Calculated properties

OH(ads) on Mo3Si(110) with Si termination and a precoverage of 14.8 Si/nm², supercell area of 1.35 nm²
functional: optB88-vdW//rev-vdW-DF2
remark: the same calculation in rev-vdW-DF2 missed its lab check on clean surfaces; the layer has a lower arrangement that the search missed
energy of formation from H2O(g) and H2(g): -1.07 eV
E_ads − E_ads(clean surface), positive if weaker: -0.21 eV

interstitial H near the interface of SiO2 on GaN(1-100), 2.9 Å into the amorphous SiO2 from interface 2, bonded to 1 O at charge +1, bonded to 2 Ga at charge -1, Fermi level at the VBM of GaN, against H2 molecules
functional: HSE06
remark: one site in one model; its depth differs with its charge; not checked against measurements
formation energy (q = +1): -2.66 eV
formation energy (q = -1): 4.66 eV

an In vacancy near the interface of pseudomorphic In0.5Ga0.5As on InP(001), 8.1 Å into the In0.5Ga0.5As from interface 1, at a site bonded to 4 As, Fermi level at the VBM of In0.5Ga0.5As, against tetragonal In
functional: HSE06
remark: one site in one model; the defect moves or rebonds away from this site; not converged with the cell's size; a hybrid's energy for a metal is a doubtful reference; not checked against measurements
formation energy (q = +1): 2.85 eV

atomic N adsorbed on Mo(110) precovered with 1.7 PhEt per nm², 1.75 nm² cell, PhEt: ethylbenzene
functional: RPBE//rev-vdW-DF2
remark: the same calculation in rev-vdW-DF2 missed its lab check on clean surfaces; the search may have missed a lower arrangement of the layer
energy of formation from NH3(g) and H2(g): -0.63 eV

tin substituting for gallium near the interface of amorphous HfO2 on amorphous InGaZnO4, 1.1 Å into the amorphous InGaZnO4 from interface 1, at a site bonded to 5 O, Fermi level at the VBM of amorphous InGaZnO4, against grey Sn and α-Ga
functional: HSE06
remark: one site in one model; a lower state of another sort isn't counted; a hybrid's energy for a metal is a doubtful reference; not checked against measurements
formation energy (q = +1): -1.56 eV

Pt(C2H5)F5/Pt(111)
functional: optB88-vdW//rev-vdW-DF2
remark: the same calculation in rev-vdW-DF2 missed its lab check
E_f (vs. Pt(s), CH4(g), HF(g), H2(g)): 4.32 eV

SiH2CH3 adsorbed on Co/Si-terminated CoSi(100) precovered with 3.4 CH2CHCH2 per nm², 1.17 nm² cell
functional: RPBE//rev-vdW-DF2
remark: the same calculation in rev-vdW-DF2 missed its lab check on clean surfaces; the layer rearranges into a higher form than its reference, and a lower one may exist
E_form (ref. CH4(g), SiH4(g), H2(g)): 0.96 eV
E_ads − E_ads(clean surface), positive if weaker: 1.20 eV

an O vacancy near the interface of amorphous HfO2 on monolayer MoS2, 1.6 Å into the amorphous HfO2 from interface 2, at a site bonded to 3 Hf, Fermi level at the VBM of monolayer MoS2, against O2 molecules
functional: r2SCAN+rVV10
remark: one site in one model; the defect moves or rebonds away from this site; not converged with the cell's size; a lower structure may be missing; not checked against measurements
formation energy (q = +2): -0.28 eV